| Crystal | Symmetry | Theory | Result |
|---|---|---|---|
| NdRuSn3 | Pm-3n | r2SCAN | states at Fermi level with spin-orbit coupling 0.50 per eV per atom |
| tetragonal HfPt$_{5}$Ge | P4/mmm | r2SCAN | interband ε2 (3 eV) 22; interband ε2 (5 eV) 9.9 |
| Hf3Zr3GeSb2 | P-62m | r2SCAN | quadrupole coupling size (Zr) 24.5 MHz; highest NQR line (Zr) 6.70 MHz; field gradient Vzz (Ge) -6.50 ×10²¹ V/m²; field gradient's asymmetry (Ge) 0.00; quadrupole coupling size (Ge) 30.8 MHz; highest NQR line (Ge) 5.14 MHz |
| monoclinic ZrTiS$_{4}$ | P2/m | r2SCAN+SOC | valence spin splitting 0.00 meV; valence spin splitting coefficient α 0.00 eV Å; conduction spin splitting 0.00 meV; conduction spin splitting coefficient α 0.00 eV Å |